La2Sr(10-11) surface (space group #164), 15.5 Å film by HSE → theoretical band gap 0.00 eV
PtFe5(11-20) surface (space group #166), 3.9 Å film by HSE (remark: not the ground state) → theoretical band gap 0.00 eV
1T-PdSe2 by rMGGAC → theoretical band gap 0.00 eV; vs lab value: PdSe2 (distorted pyrite-type orthorhombic, Pbca): band gap 0.4 eV
Cu7Al3 (space group C2/m), (110) surface, 7.1 Å film by HSE → theoretical band gap 0.00 eV